Computed values

Crystal & Case & Functional & Bader charge of Au [e] & Hirshfeld moment of Au [μB] & Net spin moment [μB] & Shortest Au-N distance [Å] \\
\hline
single Au atom on unsupported monolayer hexagonal BN with one B vacancy at 4% equibiaxial tensile strain & where it lands & r2SCAN+rVV10 & 0.73 & 0.79 & 2 & 2.02 \\